| formula | symmetry | case | method | result |
|---|---|---|---|---|
| intermetallic YGa2 | P6/mmm | at 4 GPa | PBEsol | DOS near EF (about ±0.2 eV) 0.441 states/eV per atom; average Fermi velocity 6.000 10⁵ m/s; direction-averaged ωp 4.912 eV; bare in-plane plasma frequency ωp,ab 5.282 eV; unscreened plasma frequency along c 4.072 eV; ρ × λ (directional average) 14.31 10⁻¹⁶ Ω m² |
| CaGaN | P4/nmm | - | r2SCAN+D3(BJ) | DOS near EF (about ±0.2 eV) 0.138 states/eV per atom |